First-principles data

Al₄PAs₂Sb in R3m, #160, +3% uniaxial strain along [0001], other dimensions held
functional: SOGGA
energy relative to the unstrained cell: 8.619 meV/atom
uniaxial stress, positive in tension: 3.902 GPa

InGa₄AsP₄ in R3m, #160
functional: DFT-HSE06
volume: 22 Å³/atom

InAlSb2 in P-4m2
functional: DFT (LDA)
volume: 31 Å³/atom

Hg₅SSeTe₃ in R3m, #160, -2% uniaxial strain along [0001]
functional: Stillinger-Weber (force field)
remark: without LO-TO splitting
highest zone-center phonon: 319 cm-1